First-principles data

Ti$_9$Cd$_3$CN$_2$ in P$\bar{3}$m1 by DFT (PBEsol) → average DOS within approximately ±0.4 eV of the Fermi level 0.737 states/eV per atom
SrMgAl4 in F-43m by DFT (r2SCAN) → mean atomic volume 21.2 Å^3/atom
Ti-Nb-Ru compound Ti$_3$NbRu$_2$ in P4/mmm, on the lattice of Ti3NbCo2 by DFT (r2SCAN) → average DOS within approximately ±0.2 eV of the Fermi level 0.566 states/eV per atom, Hill-averaged shear modulus G$_H$ 102.6 GPa, Young's modulus (Voigt–Reuss–Hill average) 270.0 GPa, elastic modulus C$_{11}$ 447.8 GPa, elastic modulus C$_{12}$ 167.1 GPa, elastic modulus C$_{13}$ 161.4 GPa
Fe-Co-Ir compound Fe$_{13}$CoIr$_2$ in P4/mmm by MACE-MPA-0 (machine-learned potential) → Hill-averaged shear modulus G$_H$ 89.06 GPa, Young's modulus (Voigt–Reuss–Hill average) 233.2 GPa, elastic modulus C$_{11}$ 276.4 GPa, elastic modulus C$_{12}$ 177.2 GPa, elastic modulus C$_{13}$ 164.6 GPa, elastic modulus C$_{33}$ 271.7 GPa
palladium platinum nickel boride (PdPtNi$_4$B$_2$) in Amm2 by hybrid DFT (HSE06) (remark: doubtful: it relaxed to a cell whose proportions differ from the given one's by over 8%) → mean atomic volume 10.4 Å^3/atom
C2I4O2Pt2 in C2/c, at 2 GPa by GW (G₀W₀@r2SCAN) → calculated band gap 2.87 eV
barium strontium zirconium oxide (BaSr$_3$Zr$_4$O$_{12}$) in Amm2 by MN12-SX → calculated smallest valence-to-conduction band gap at the same k-point 5.271 eV
silver telluride (Ag$_2$Te$_3$) in Fdd2, +1.8% shear strain between [001] and [100] by hybrid DFT (HSE06) → calculated band gap 0.49 eV
Sb2GaP2As in Imm2, on the lattice of In2GaP2As by DFT (r2SCAN) → average DOS within approximately ±0.2 eV of the Fermi level 0.454 states/eV per atom
Cd$_2$ZnSSe$_2$ in Cmc2$_1$ by DFT (r2SCAN) → a 12.57 angstrom, b lattice parameter 7.205 angstrom, lattice parameter c 6.741 angstrom, calculated density 5.223 g/cm³, average distance from each atom to its closest neighbor 2.451 angstrom
Pd-Sn compound Pd$_3$Sn in Fm$\bar{3}$m, on the lattice of Cu3Sn by SCAN → average DOS within approximately ±0.2 eV of the Fermi level 0.339 states/eV per atom, mean magnitude of the group velocity on the Fermi surface 10.00 10⁵ m/s
TaPtSe4 in P2/m by MS-B86bl (remark: doubtful: the cell's symmetry or starting geometry may have kept it from a lower structure) → average DOS within approximately ±0.4 eV of the Fermi level 0.473 states/eV per atom
PbCd$_4$Se$_2$Te$_3$ in I$\bar{4}$m2 by MS0 → heat of formation -0.43 eV atom⁻¹
In$_8$Al$_2$P$_8$BiSb in Pm, -1% biaxial strain in the (010) plane by hybrid DFT (HSE06) → calculated band gap 0.60 eV
hafnium nitride (Hf$_4$N$_3$) in C2/m, -3% biaxial strain in the (001) plane, other dimensions held by DFT (r2SCAN) → average DOS within approximately ±0.2 eV of the Fermi level 0.330 states/eV per atom, energy difference ΔE with respect to the unstrained lattice 43.40 meV/atom, mean in-plane stress σ$_∥$ (positive = tensile) -18.75 GPa
orthorhombic CsPbBr$_3$ in Pnma by DFT (PBEsol) → m$_e$* 0.65 m0
Mn-Co-Pt-Ni compound MnCo$_3$Pt$_2$Ni$_2$ in P$\bar{4}$m2 by hybrid DFT (HSE06) (remark: doubtful: it includes the strain energy of another functional's geometry) → heat of formation -0.30 eV atom⁻¹
cerium bismuth telluride (CeBiTe) in P4/nmm, -1.5% biaxial strain in the (100) plane by hybrid DFT (HSE06) → net spin moment 0.33 μB per atom
Cd$_6$S$_5$Te in R3, +1% uniaxial strain along [1-100] by hybrid DFT (HSE06) → mean transverse strain ε$_{trans}$ -0.351 %
molybdenum iridium nickel silicide (Mo$_2$IrNiSi$_2$) in F$\bar{4}$3m, at 8 GPa by DFT (r2SCAN) → average DOS within approximately ±0.4 eV of the Fermi level 0.873 states/eV per atom
hafnium zirconium molybdenum oxide (HfZrMo$_4$O$_{16}$) in Pm, -0.8% biaxial strain in the (001) plane by DFT (r2SCAN) → calculated smallest valence-to-conduction band gap at the same k-point 3.766 eV
CuAl$_2$PSe$_2$ in I$\bar{4}$m2, on the lattice of CuAl2PTe2 by hybrid DFT (HSE06) → calculated smallest valence-to-conduction band gap at the same k-point 1.654 eV
Al4NP2As in Pmm2 by mBEEF (remark: doubtful) → hole conductivity effective mass (directional harmonic mean) 0.415 m0
Ca$_2$BiSbO$_6$ in R$\bar{3}$ by DFT (PBEsol) (remark: doubtful) → hole conductivity effective mass (directional harmonic mean) 1.985 m0